Computed values

wurtzite gallium mononitride (space group P6₃mc), sodium-on-gallium substitution, total magnetic moment 3 μB for q = +1 and 2 μB for q = 0 by DD-r2SCAN + one-dimensional multiphonon theory with HSE06 coupling (remark: the spin is unsure; the carrier changes its orbital on the way; such values missed their lab check badly, and real capture can be far faster) -> hole capture cross-section σp at 300 K via direct multiphonon emission, defect charge q = 0 before capture 2.9e-15 cm²
elemental silicon-I, interstitial iron next to interstitial hydrogen, μ_tot(q = +1) = 2 μB, μ_tot(q = 0) = 3 μB, q = +1 in a metastable atomic configuration by r2SCAN + one-dimensional multiphonon theory with HSE06 coupling (remark: the spin is unsure; such values missed their lab check badly, and real capture can be far faster) -> hole capture cross-section σp at 300 K via direct multiphonon emission, defect charge q = 0 before capture 6.6e-15 cm²
bixbyite diindium trioxide, copper-on-indium substitution, indium site having 6 oxygen neighbours, mean distance 2.19 Å, excess of spin-up over spin-down worth 2 μB at charge 0 and 1 μB at charge -1, charge 0 relaxed to a metastable form by DD-r2SCAN + one-dimensional multiphonon theory with HSE06 coupling (remark: from an extrapolated curve; other routes probably dominate; such values missed their lab check badly, and real capture can be far faster) -> electron trapping cross-section at 300 K, direct multiphonon mechanism, trap charge 0 before capture 7.9e-18 cm²
β-Si3N4 (space group P63/m), Sc on Si's site, net spin 1 μB at charge 0 and 0 μB at charge -1 by DD-r2SCAN + one-dimensional multiphonon theory with HSE06 coupling (remark: from an extrapolated curve; near or past the s-wave limit, so it only shows fast capture; such values missed their lab check badly, and real capture can be far faster) -> hole capture cross-section σp at 300 K via direct multiphonon emission, defect charge q = -1 before capture 8.3e-14 cm²
m-hafnium(IV) oxide, interstitial titanium, total magnetic moment 1 μB for q = +3 and 0 μB for q = +2 by HSE06 + one-dimensional multiphonon theory (remark: the spin is unsure; other routes probably dominate; depends on where the coupling is taken; such values missed their lab check badly, and real capture can be far faster) -> electron trapping cross-section at 300 K, direct multiphonon mechanism, trap charge +3 before capture 5.4e-19 cm², electron trapping cross-section at 150 K, direct multiphonon mechanism, trap charge +3 before capture 1.2e-19 cm², electron trapping cross-section at 450 K, direct multiphonon mechanism, trap charge +3 before capture 3.2e-18 cm², electron capture coefficient Cn at 300 K by direct multiphonon capture, initial charge state +3 5e-12 cm³/s, thermal activation energy of σn near 300 K, electron capture at q = +3 0.10 eV
monoclinic gallium sesquioxide, vacancy on the oxygen sublattice, oxygen site having 3 gallium neighbours, mean distance 1.91 Å, excess of spin-up over spin-down worth 0 μB at charge +2 and 1 μB at charge +1, charge +2 relaxed to a metastable form by HSE06 + one-dimensional multiphonon theory (remark: one charge is never the lowest (negative U); one vibration describes it poorly; from an extrapolated curve; other routes probably dominate; near or past the s-wave limit, so it only shows fast capture; such values missed their lab check badly, and real capture can be far faster) -> electron trapping cross-section at 300 K, direct multiphonon mechanism, trap charge +2 before capture 4.7e-15 cm², electron trapping cross-section at 150 K, direct multiphonon mechanism, trap charge +2 before capture 2.2e-17 cm², electron trapping cross-section at 450 K, direct multiphonon mechanism, trap charge +2 before capture 3e-14 cm², electron capture coefficient Cn at 300 K by direct multiphonon capture, initial charge state +2 1.1e-07 cm³/s, thermal activation energy of σn near 300 K, electron capture at q = +2 0.14 eV
alpha-quartz silicon(IV) oxide, vacancy on the silicon sublattice, μ_tot(q = 0) = 0 μB, μ_tot(q = -1) = 1 μB, q = -1 in a metastable atomic configuration by HISS + one-dimensional multiphonon theory with HSE06 coupling (remark: a lower electronic state was found; one charge is never the lowest (negative U); one vibration describes it poorly; from an extrapolated curve; such values missed their lab check badly, and real capture can be far faster) -> electron trapping cross-section at 300 K, direct multiphonon mechanism, trap charge 0 before capture 3.8e-15 cm²
4H-carborundum (space group P6₃mc), interstitial iron, μ_tot(q = +2) = 0 μB, μ_tot(q = +1) = 1 μB, q = +1 in a metastable atomic configuration by HISS + one-dimensional multiphonon theory with HSE06 coupling (remark: a lower electronic state was found; from an extrapolated curve; other routes probably dominate; such values missed their lab check badly, and real capture can be far faster) -> electron trapping cross-section at 300 K, direct multiphonon mechanism, trap charge +2 before capture 4.5e-23 cm²
monoclinic indium gallium zinc oxide (space group P2/m), sulfur-on-oxygen substitution, ordered-cation model, O site with local environment In×3, Zn×1, mean 2.12 Å, N↑ − N↓ equivalent to 0 μB at q = +4 and 1 μB at q = +3 by HSE06 + one-dimensional multiphonon theory (remark: it has rearranged away from the named sites; one charge is never the lowest (negative U); an unsure charge correction; from an extrapolated curve; other routes probably dominate; such values missed their lab check badly, and real capture can be far faster) -> electron trapping cross-section at 300 K, direct multiphonon mechanism, trap charge +4 before capture 5.7e-17 cm², electron trapping cross-section at 150 K, direct multiphonon mechanism, trap charge +4 before capture 1.5e-18 cm², electron trapping cross-section at 450 K, direct multiphonon mechanism, trap charge +4 before capture 2.9e-16 cm², electron capture coefficient Cn at 300 K by direct multiphonon capture, initial charge state +4 1.3e-09 cm³/s, thermal activation energy of σn near 300 K, electron capture at q = +4 0.12 eV
w-aluminium nitride, cadmium-on-aluminum substitution, total magnetic moment 2 μB for q = +1 and 1 μB for q = 0 by DD-r2SCAN + one-dimensional multiphonon theory with HSE06 coupling (remark: from an extrapolated curve; other routes probably dominate; such values missed their lab check badly, and real capture can be far faster) -> hole capture cross-section σp at 300 K via direct multiphonon emission, defect charge q = 0 before capture 7.7e-18 cm²